Computed values

thorium silicate (I4$_{1}$/amd), point defect La$_\text{Th}$, 1/8 substitution by r2SCAN => ΔE$_{sub}$ 4.00 eV
Ge$_{7}$Si$_{5}$ (P1), point defect Sb$_\text{Ge}$ (next to 3 Ge and 1 Si), 1/21 substitution by PBEsol => ΔE$_{sub}$ 0.94 eV
SnSi$_{4}$C$_{5}$ (P3m1), point defect Sc$_\text{Sn}$, 1/4 substitution by PBEsol => ΔE$_{sub}$ -1.18 eV
α-potassium acid fluoride (I4/mcm, #140), Rb replacing K, substitution level 1/8 by PBEsol => ΔE$_{sub}$ 0.09 eV
SnGe$_{15}$ (Cm), point defect B$_\text{Ge}$ (site 9 of 15), 1/30 substitution by r2SCAN (remark: doubtful: it includes the strain energy of another functional's geometry) => ΔE$_{sub}$ 0.89 eV
In$_{2}$GaAlO$_{6}$ (R3), point defect Hg$_\text{Ga}$, 1/4 substitution by PBEsol => ΔE$_{sub}$ 5.92 eV
epsilon-gallium telluride, point defect P$_\text{Te}$ (site 1 of 2), 1/16 substitution by r2SCAN+D3(BJ) (remark: doubtful) => ΔE$_{sub}$ 0.81 eV
PbRu3O8 (C2/m), Fe substituting for Ru (site 2 of 2), 1 in 6 by PBEsol => ΔE$_{sub}$ -0.18 eV
GeSiCSn (P63mc), In substituting for Ge, 1 in 8 by r2SCAN => ΔE$_{sub}$ 1.36 eV
Zr$_{3}$GeO$_{8}$ (I$\bar{4}$2m), point defect Lu$_\text{Zr}$ (4-fold site), 1/6 substitution by PBEsol => ΔE$_{sub}$ 2.43 eV
Hf$_{2}$CN (P$\bar{1}$), point defect B$_\text{C}$, 1/8 substitution by r2SCAN => ΔE$_{sub}$ 0.94 eV
SnGe2Si5 (P3m1), Sb substituting for Ge (next to 1 Ge and 3 Si), 1 in 8 by r2SCAN => ΔE$_{sub}$ 0.88 eV